Calculated properties

| crystal | space group | theory | remark | volume per atom [Å^3/atom] |
|---|---|---|---|---|
| V4CN | P-3m1 | SevenNet-l3i5 (machine-learned potential) | - | 11 |
| platinum cadmium boride (Pt₂CdB) | No. 164 | mBEEF | doubtful: it relaxed to a cell whose proportions differ from the given one's by over 8% | 15 |
| francium rubidium copper telluride (FrRbCu₂Te₂) | No. 12 | GGA-PBEsol | - | 32 |
| radium gallium hydride (RaGa₂H₆) | No. 160 | rVV10 | - | 17 |